{"compound": "Ga on In's site with added H near the interface of amorphous HfO2 on amorphous In2O3", "system": "3.1 Å into the amorphous In2O3 from interface 1", "method": "TASK", "remark": "one site in one model; a metastable level in HSE06; the glass itself may hold the carrier; involves a charge at which the stack's own anions bond to each other; the same calculation in HSE06 missed its lab check", "Fermi level above the amorphous In2O3 VBM at which charge states +3 and +2 have equal formation energy [eV]": 1.03}